Computed values

Crystal	Symmetry	System	Method	Remark	Result
non-crystalline Ga-Zn oxide of metal composition Ga:Zn = 1:2	-	O atom (neighbours Ga at 1.86 Å (which has 4 O), Zn at 1.99 Å (3 O), Zn at 2.00 Å (4 O), Zn at 2.03 Å (3 O); 2.91 Å from the defect) at an O vacancy (charge +1; the missing O was bonded to 4 Zn; nearest metals Zn at 1.8 Å, Zn at 2.2 Å, Zn at 2.2 Å, Zn at 2.5 Å and Zn at 3.3 Å)	HSE06 on r²SCAN geometries	not checked against measurements; a learned potential made the glass; it may ionize in a larger cell; this form is never the stable one in HSE06	isotropic ¹⁷O hyperfine coupling -149 MHz; principal ¹⁷O hyperfine value (smallest in size) -142 MHz; principal ¹⁷O hyperfine value (middle in size) -142 MHz; principal ¹⁷O hyperfine value (largest in size) -165 MHz
w-AlN	-	O$_{N}$ defect	DD-RSH-CAM	this charge state isn't settled	distance from the O atom to its nearest neighbour, Al (charge -1) 1.74 Å; displacement of the O atom from the lattice site (charge -1) 0.90 Å
OH-terminated amorphous SiO$_2$ (4.1 OH nm⁻²)	-	O atom (in a molecule with no bond to the surface; bonded to C; accepting 2 H bonds from O) of intact adsorbed tBuCOOH, θ = 0.69 nm⁻²	HSE06 ΔSCF on r²SCAN+rVV10 geometries	not checked against measurements; one small patch, and a learned potential made the glass; the surface is metastable, as it has a lower form	core-level O 1s binding-energy shift (relative to O bonded to C in gaseous tBuCOOH) 0.25 eV
an isolated pair of neutral Mn atoms	-	lowest electronic state found, spin-unrestricted	scalar-relativistic LDA	unlike r2SCAN's	net number of unpaired spins (1.6 Å apart) 2; net number of unpaired spins (2.2 Å apart) 8
dissociation of adsorbed AlH(CH$_3$)Cl into Al(CH$_3$)Cl* and H* on Al-terminated RuAl(100)	-	-	rev-vdW-DF2	this method missed its lab check	activation barrier from the adsorbed reactant 1.04 eV; energy of the transition state relative to the gas-phase reactant -1.25 eV
helium–krypton neutral-atom pair in isolation	-	lowest unrestricted SCF solution located	scalar-relativistic r²SCAN	-	expectation value of S² (0.7 Å apart) 0.00; expectation value of S² (0.8 Å apart) 0.14; expectation value of S² (0.9 Å apart) 0.30; expectation value of S² (1 Å apart) 0.00; expectation value of S² (1.1 Å apart) 0.00; expectation value of S² (1.2 Å apart) 0.00
amorphous indium gallium zinc oxide with an atomic ratio of In:Ga:Zn = 1:1:2	-	Ga atom (with a share of the trapped electrons; neighbours O at 1.84, 1.86 and 1.90 Å; nearest metal Zn at 2.55 Å; 1.73 Å from the defect) at an O vacancy (charge 0; the missing O was bonded to 1 In, 1 Ga and 2 Zn; nearest metals Ga at 1.7 Å, Zn at 1.7 Å, In at 1.8 Å, Zn at 2.3 Å and In at 3.4 Å)	HSE06 on r²SCAN geometries	such values missed their lab check; a learned potential made the glass	quadrupole coupling C_Q of ⁷¹Ga -10.7 MHz; field-gradient asymmetry η 0.52
gas-phase dissociative electron attachment e⁻ + AcOnBu → CH3CH2CH2CH2OCO⁻ + CH3	-	parent molecule: butyl acetate	B2GP-PLYP-D3(BJ)//ωB97X-D3(BJ)	not checked against measurements	thermochemical threshold energy at 0 K 2.63 eV
GaPtLu	Pnma	r2SCAN-relaxed structure, b < a < c	PBEsol	-	mean Fermi velocity 5.73 ×10⁵ m/s
bare W(110) versus hydroxylated wurtzite ZnO(0001), with 5.6 bridging OH per nm²	-	initial uptake of tetrakis(dimethylamido)hafnium with no inhibitor, at 10 Pa precursor	transition-state theory on optB88-vdW//r²SCAN+rVV10 (no better than guessing on published processes)	r2SCAN+rVV10 missed its lab check on sticking probabilities; first steps on ideal surfaces, not a film's selectivity; this approach missed its lab check on selectivity; uptake on W(110) may be too high; uptake on ZnO may be too high	log10 of the uptake rate on W(110) over that on ZnO (150 °C) 0.0; log10 of the uptake rate on W(110) over that on ZnO (250 °C) 0.0; log10 of the uptake rate on W(110) over that on ZnO (350 °C) 0.0
gas-phase negative ion formation via e⁻ + MoF$_4$Cl → MoF$_3$Cl + F⁻	-	-	B2GP-PLYP-D3(BJ)//ωB97X-D3(BJ)	not checked against measurements	thermochemical threshold energy at 0 K 0.54 eV
Si(001)–SiO$_2$ interface model 3	-	Si atom (bonded to 1 P at 2.30 Å and 3 Si at 2.36 to 2.41 Å; bonded to the added P; 2.1 Å into the Si from the interface) at a Si dangling bond (backed by three Si, a centre of the Pb family) with P in place of the Si (charge 0; 0.8 Å into the Si from the interface) in a stack	r²SCAN ΔSCF on HSE06 geometries	atoms' shifts narrowly missed their lab check; one small model of the interface; the frozen core made Si's shifts 12% too large in test molecules	core-level Si 2p binding-energy shift (relative to the mean line inside the Si without the defect) 0.33 eV
AlOs	Pm$\bar{3}$m	Cl$_{i}$ defect, most favorable position, Cl surrounded by 2 Al and 4 Os atoms	r2SCAN	-	Bader charge of Cl -1.01 e; Bader volume of Cl 13.1 Å³
SiIOCH(CH2N(CH3)2)(CH3) adsorbed on Ni/Si-terminated NiSi(111)	-	-	rev-vdW-DF2	-	O-Si bond length within the adsorbate 1.69 Å; Si-I bond length within the adsorbate 2.62 Å
HF on the bare p(2×2)-reconstructed Ge(100) surface with buckled dimers	-	coverage 0.78 × 10¹⁴ cm⁻², molecular state	r²SCAN+rVV10	this method missed its lab check	adsorption energy (negative if bound) -0.32 eV
InP	F$\bar{4}$3m	O on P's site at the coherent twin boundary on (111), rotation-type twin, net charge +1, vs. the equivalent bulk site on whichever side of the polar fault is lower in energy	r²SCAN (VASP)	not checked against measurements; uncertain by about 0.005 eV from the potential step across the fault	site energy (1.3 Å from the fault's middle towards the cation face, in hexagonal stacking) -0.027 eV; site energy (2.1 Å from the fault's middle towards the anion face, in cubic stacking) 0.024 eV; site energy (4.7 Å from the fault's middle towards the cation face, in cubic stacking) 0.006 eV; site energy (5.6 Å from the fault's middle towards the anion face, in cubic stacking) 0.015 eV